First-principles data

We ran PBEsol on a neutral missing P atom (V(P)) in KH3Cu2P2O8F2 [C2/m, no. 12] (supercell size: 36 atoms, reference: pure elements) (remark: doubtful) and found that its defect formation energy is 10.05 eV.